| formula | system | theory | remark | result |
|---|---|---|---|---|
| amorphous SiO2 film surface with an areal OH density of 4.1/nm² | bis(ethylcyclopentadienyl)ruthenium adsorbed on a full inhibitor layer of (3-aminopropyl)triethoxysilane (bound by APTES + H* → SiC7H18NO2* + C2H6O; 1.4 per nm²), lateral cell area: 1.45 nm² | ωB97M-V//r2SCAN+rVV10 | not checked against measurements; one patch of a glass that a learned potential made; the slab has a lower form | molecular adsorption energy (negative if bound) -0.99 eV |
| gaseous AsH2(NCO)⁻ | doublet, anion of: (isocyanato)arsine | ωB97X-D3(BJ) | - | stockholder (Hirshfeld) charge on As -0.12 e; partial charge per H atom (Hirshfeld) -0.05 e; Hirshfeld charge on the isocyanato ligand -0.79 e; As Hirshfeld spin population 0.79; spin population (Hirshfeld) of each hydrogen atom 0.02; Hirshfeld spin population on the isocyanato ligand 0.17 |
| clean Ru(0001) | F atom (bonded to C; F-C 1.35 Å; one of 3 alike) of intact adsorbed hexafluoroacetylacetone (enol), 0.99 nm⁻² coverage | PBEsol ΔSCF on r2SCAN+rVV10 geometries | its lab check passed, but had no case like this | F 1s core-level binding energy (CLBE, Fermi-level reference, aligned to one measured peak) 687.07 eV |
| layered hexagonal AlN doped with 4.17 cat% Lu, held flat | no applied stress, one SQS realization with cell contents Al46Lu2N48 | r2SCAN+rVV10 | not checked against measurements | unit-cell dimension a 3.315 Å; cell length c 4.174 Å |
| polar orthorhombic (Pca21) ZrO2 with Sr on 6.25% of the cation sites and compensating vacancies on 3.12% of the O sites | fully relaxed, one Zr30Sr2O62 SQS, uniform shift-across (SA) switching path through Pbcm, O passing through the cation planes | r2SCAN+rVV10 | this method missed its lab check; real films switch at far lower fields | forward intrinsic coercive field (maximum-slope estimate from the switching path) 15.1 MV/cm; Ec,int from the path's maximum slope, backward direction 15.1 MV/cm |
| Ru(0001)/ScAl(110) junction between hcp Ru and CsCl-type ScAl | layers listed bottom to top, 10:4 commensurate supercell, up to 0.9% strain, close-packed directions misaligned by 6° between successive crystals | r2SCAN + Landauer transport | this method missed its lab check on sharp joins of pure metals; an idealized interface | RA 2.77 fΩ m²; average electron reflection coefficient, incident from the bottom Ru 86.3 %; ⟨R⟩ from the top ScAl side 40.5 %; Landauer conductance per unit cross-sectional area 0.2292 ×10¹⁵ S/m² |
| aqueous-phase scission of the indium–antimony bond in In(OH)2(H2O)-SbH2 (a molecular model for InSb) by H3PO4 | 3 additional explicit water molecules, 1 M etchant, pathway in which the metal first binds the incoming group | PBE0-D3(BJ)/SMD//B3LYP-D4 | this method missed its lab check; the change with temperature is unreliable; the metal has fewer neighbors than in many solids, so may react far more easily than its film; the metal may hold too few waters; ωB97M-V's barriers on metals are below measured ones | log10 of the pseudo-first-order Eyring rate constant per bond in s⁻¹ at 80 °C and 1 mol/L etchant -4.1; log10 of the pseudo-first-order Eyring rate constant per bond in s⁻¹ at 160 °C and 1 mol/L etchant -1.0 |
| Si(111) with every top Si atom bearing a single H | etch step (*Si)SiBr3 + Br(g) → *Si• + SiBr4(g) (Br• breaking the last Si-Si back bond), lateral cell area of 1.15 nm² | HSE06-D3(BJ)//r2SCAN+rVV10 with a ωB97M-V cluster correction | not checked against measurements; without the halogen atom's spin-orbit coupling | adsorption energy of the unreacted molecule (negative = exothermic) -0.19 eV; reaction energy from the separated reactants to the separated products -0.55 eV |
| a-InGaZnO4 (cooling rate 3 K/ps) | O atom (bonded to 1 In, 2 Ga and 1 Zn; to 2 Ga and 1 Zn without the defect; 3.97 Å from the defect) at interstitial H (charge -1; as a hydroxyl; nearest metals Ga at 2.3 Å, Zn at 2.5 Å, Zn at 2.6 Å, In at 3.0 Å and Zn at 3.1 Å) | r2SCAN | such values missed their lab check; a learned potential made the glass; it may ionize in a larger cell; metals trap two of the electrons, and in HSE06 such forms are almost never as stable as charge +1 | ¹⁷O quadrupole coupling C_Q (eQV_zz/h) -2.93 MHz; EFG tensor asymmetry 0.32 |
| wurtzite GaN alloyed with Fe at 25% of the cation sites | no applied stress, one SQS realization with cell contents Ga36Fe12N48 | r2SCAN+rVV10 | the gap is narrow, which makes responses unsure; an electronic state is unsure | effective frequency of polar phonons polarised perpendicular to c 539 1/cm; effective polar-mode frequency along the c-axis 511 1/cm |
| CH2CHC/Ir(211) | - | r2SCAN+rVV10//rev-vdW-DF2 | the same calculation in rev-vdW-DF2 missed its lab check | ΔEf [CH4(g)/H2(g) reference] 2.10 eV |
| β-Si3N4(0001) with 6.0 F and 6.0 NH per nm² | band of the N-H stretch of NH bonded to two Si (9 modes per cell), 1.5 nm² cell | PBEsol | such values missed their lab check in r2SCAN+rVV10 | intensity-weighted harmonic frequency ΣI_iω_i/ΣI_i 3450 1/cm |